Calculated properties

crystal; symmetry; system; method; result
SnF2; P4_12_12; -; hybrid DFT (HSE06); computed band gap Eg 4.3 eV
TaNbTiN3; P-6m2; +1% uniaxial strain parallel to [11-20]; revTPSS; "DOS near EF (about ±0.4 eV) 0.358 states/eV per atom; energy relative to the unstrained structure 1.449 meV/atom; uniaxial stress (tension positive) 4.948 GPa"
YBa2Cu3O7; Pmmm; -1% biaxial strain parallel to (001); DFT (r2SCAN); computed band gap Eg 0.0 eV
TaSSe; P-6m2; 1 GPa; optB88-vdW; cell volume per atom 21 A^3/atom